Calculated properties

## Pb4SSe3 (R-3m)
PET-MAD-S 1.6 (machine-learned potential) results
energy of formation: -0.69 eV/atom

## Al₂AsBi₃GaIn (Pm, No. 6)
DFT (r2SCAN) results
energy of formation: -0.10 eV/atom

## intermetallic W₆MoSn (Pm3̄, No. 200)
hybrid DFT (HSE06) results
energy of formation: 0.31 eV/atom

## strontium zinc germanide Sr₂Zn₃Ge (R3̄m, No. 166)
SevenNet-l3i5 (machine-learned potential) results
remark: doubtful: it relaxed to a cell whose proportions differ from the given one's by over 8%
energy of formation: -0.31 eV/atom

## magnesium gallium oxide MgGa₂O₄ (Cmcm, No. 63)
DFT (LDA) results
remark: doubtful: it includes the strain energy of another functional's geometry
energy of formation: -2.29 eV/atom

## intermetallic Nb₃Zn (Pm3̄n, No. 223)
hybrid DFT (HSE06) results
energy of formation: 0.00 eV/atom

## intermetallic Ta₂VCo₂Mo (C2/m, No. 12)
DFT (PBEsol) results
energy of formation: -0.16 eV/atom

## intermetallic Sr₂RhZn (R3m, No. 160)
DFT (r2SCAN) results
energy of formation: -0.38 eV/atom

## NO₂TaZn (I4/mcm, No. 140)
r2SCAN+D3(BJ) results
energy of formation: -1.59 eV/atom

## Ti2NbAl9 (Fmmm)
rev-vdW-DF2 results
remark: doubtful: it includes the strain energy of another functional's geometry
energy of formation: -0.41 eV/atom

## intermetallic MnCo₂Pt (P4/mmm, No. 123)
hybrid DFT (HSE06) results
energy of formation: -0.48 eV/atom

## Ba₄CP (P2/m, No. 10)
DFT (LDA) results
remark: doubtful: it includes the strain energy of another functional's geometry
energy of formation: -0.09 eV/atom

## hafnium zirconium vanadium nitride HfZrVN₂ (R3m, No. 160)
DFT (PBEsol) results
energy of formation: -1.41 eV/atom

## lithium zirconium selenide LiZrSe₂ (P3̄m1, No. 164)
r2SCAN+D3(BJ) results
energy of formation: -1.59 eV/atom

## ZnInSn (P4/nmm)
DFT (r2SCAN) results
energy of formation: 0.19 eV/atom

## In3Al5P6As2 (R3m)
DFT (r2SCAN) results
energy of formation: -0.55 eV/atom

## intermetallic Ta₄W₂Ru₃ (P3̄m1, No. 164)
DFT (PBEsol) results
energy of formation: -0.12 eV/atom

## Cs2CaBr2I2 (I4/mmm)
PET-OMat-S (machine-learned potential) results
energy of formation: -1.92 eV/atom

## AsF₆K₂Tl (R3, No. 146)
DFT (LDA) results
energy of formation: -2.52 eV/atom

## gallium bismuth chloride GaBiCl₆ (P312, No. 149)
rVV10 results
energy of formation: -1.18 eV/atom

## AsBa₂ISe₂Sr₂ (P2/m, No. 10)
MS2 results
remark: doubtful: it includes the strain energy of another functional's geometry
energy of formation: -1.82 eV/atom

## ordered In₀.₂₅Ga₀.₇₅Te₀.₅Se₀.₅ (R3m, No. 160)
PBEsol+D3(BJ) results
remark: doubtful: it includes the strain energy of another functional's geometry
energy of formation: -0.31 eV/atom

## scandium sodium sulfide ScNaS₂ (R3̄m, No. 166)
MS-PBEl results
energy of formation: -1.82 eV/atom

## ordered Cs₀.₅Na₀.₅MgP (P4mm, No. 99)
DFT (r2SCAN) results
energy of formation: -0.74 eV/atom